Simulation summary

Calculations on the (111) surface of L12 AuCu3 (space group Pm-3m) (10.7 Å film) with GGA-PBE yield a density of states within about 0.2 eV of the Fermi level of 0.377 states/eV per atom. Calculations on VMoN2 (space group P-3m1) with GGA-PBEsol yield a density of states within about 0.2 eV of the Fermi level of 0.467 states/eV per atom and a mean Fermi velocity of 4.948 10⁵ m/s. With GGA-PBEsol, we obtain for the (110) surface of Nb3Mo4 (space group C2/m) (8.7 Å film) a density of states within about 0.2 eV of the Fermi level of 0.801 states/eV per atom. Calculations on the (010) surface of Ni2GeSi (space group Pmc21) (11.5 Å film) with LDA yield a density of states within about 0.2 eV of the Fermi level of 0.511 states/eV per atom. Calculations on the (0001) surface of CoIr2 (space group P-3m1) (6.4 Å film) with PW91 yield a density of states within about 0.2 eV of the Fermi level of 1.570 states/eV per atom, a spin polarisation near the Fermi level of 18.55 % and a largest spin moment on one atom of 1.854 μB. With GGA-PBE, we obtain for a film with its surfaces parallel to the (100) planes of TaGa2Al (about 8 Å thick, with Tl for the outermost Al) a density of states within about 0.2 eV of the Fermi level of 0.566 states/eV per atom. With r²SCAN, we obtain for the (001) surface of Zr2N (space group P42/mnm) (6.6 Å film) a density of states within about 0.2 eV of the Fermi level of 0.791 states/eV per atom. Calculations on the (110) surface of CsCl-type CoFe (12.1 Å film) with revPBE yield a density of states within about 0.2 eV of the Fermi level of 0.564 states/eV per atom, a spin polarisation near the Fermi level of -53.15 % and a largest spin moment on one atom of 2.897 μB. With LDA, we obtain for a film with its surfaces parallel to the (100) planes of LaCuAl3 (about 8 Å thick, with Co for the outermost Cu) a density of states within about 0.2 eV of the Fermi level of 0.668 states/eV per atom. Calculations on a free-standing 2D crystal of AgSiF6 (space group P-1) (1 layer) with vdW-DF-cx yield a density of states within about 0.2 eV of the Fermi level of 0.663 states/eV per atom. Calculations on the (11-20) surface of CoNiCu (space group P3m1) (4.9 Å film) with GGA-PBEsol yield a density of states within about 0.2 eV of the Fermi level of 1.161 states/eV per atom, a spin polarisation near the Fermi level of -70.00 % and a largest spin moment on one atom of 1.851 μB. With optB88-vdW, we obtain for the (110) surface of NbRu2Al (space group Fm-3m) (4.3 Å film) a density of states within about 0.2 eV of the Fermi level of 0.858 states/eV per atom. Calculations on a film with its surfaces parallel to the (101) planes of Th2Cu (about 9 Å thick, with Zn for the outermost Cu) with LDA yield a density of states within about 0.2 eV of the Fermi level of 1.350 states/eV per atom. Calculations on the (010) surface of PtNiGe2 (space group P2_1/m) (5.4 Å film) with GGA-PBEsol yield a density of states within about 0.2 eV of the Fermi level of 0.530 states/eV per atom. Calculations on IrNiGe2 (space group P21/m) with PW91 yield a density of states within about 0.2 eV of the Fermi level of 0.314 states/eV per atom. With GGA-PBEsol, we obtain for the (010) surface of Ti3NbCN3 (space group Cm) (4.5 Å film) a density of states within about 0.2 eV of the Fermi level of 0.485 states/eV per atom. With GGA-PBEsol, we obtain for the (10-10) surface of NiAs-type PtBi (11.3 Å film) a density of states within about 0.2 eV of the Fermi level of 0.478 states/eV per atom. With r2SCAN+rVV10, we obtain for tetragonal BaFe2As2 a density of states within about 0.2 eV of the Fermi level of 0.597 states/eV per atom. With LDA, we obtain for the (10-10) surface of HfZr2N3 (space group P-3m1) (5.5 Å film) a density of states within about 0.2 eV of the Fermi level of 0.535 states/eV per atom. Calculations on a free-standing 2D crystal of NbS2 (space group P6_3mc) (1 layer) with PBE+D3(BJ) yield a density of states within about 0.2 eV of the Fermi level of 0.598 states/eV per atom. Calculations on KTiS2 (space group R-3m) with GGA-PBEsol yield a density of states within about 0.2 eV of the Fermi level of 0.484 states/eV per atom, a mean Fermi velocity of 2.038 10⁵ m/s, a spin polarisation near the Fermi level of 50.02 % and a largest spin moment on one atom of 0.768 μB. Calculations on a (111) film of Pt (about 12 Å thick, with Al for the outermost Pt) with GGA-PBEsol yield a density of states within about 0.2 eV of the Fermi level of 0.651 states/eV per atom. Calculations on the (110) surface of CoNiCu2 (space group Pmmm) (6.1 Å film) with GGA-PBEsol yield a density of states within about 0.2 eV of the Fermi level of 1.112 states/eV per atom, a spin polarisation near the Fermi level of -69.35 % and a largest spin moment on one atom of 1.710 μB. Calculations on Hg2AsI (space group R3m) with GGA-PBEsol yield a density of states within about 0.2 eV of the Fermi level of 0.095 states/eV per atom.